Zr₄Pt₂In₅ intermetallic (P2/m, No. 10) / r2SCAN / C_abs/V of a small sphere in water (400–700 nm): 13 μm²/μm³ / C_abs/V of a small sphere in water (700–1350 nm): 4.4 μm²/μm³
BaVSbO₆ (P3̄1c, No. 163) / r2SCAN / mean net atomic charge of Ba from Bader analysis: 1.72 e / mean net atomic charge of V from Bader analysis: 2.38 e / mean net atomic charge of Sb from Bader analysis: 3.05 e / mean net atomic charge of O from Bader analysis: -1.19 e
Sc₅PtZn₄ intermetallic (P4/mmm, No. 123) / r2SCAN / unscreened free-electron (Drude) plasma energy: 4.37 eV / smallest eigenvalue of the unscreened plasma frequency tensor: 3.73 eV / energy of the lowest-lying plasmon: 13.02 eV / −ε′/ε″ (633 nm): 0.04 / solar absorptance αs (opaque): 47 % / T_lum (film thickness 10 nm): 33 %
YMg₅Pt₆ intermetallic (P2/m, No. 10) / r2SCAN / ε2^inter(3 eV): 10 / ε2^inter(5 eV): 5.5